Calculated properties

Calculations on the strontium calcium tin oxide SrCaSn2O6 (space group #31) with r2SCAN yield an elastic constant (C44) of 86.4 GPa, an elastic constant (C55) of 83.1 GPa and an elastic constant (C66) of 95.9 GPa.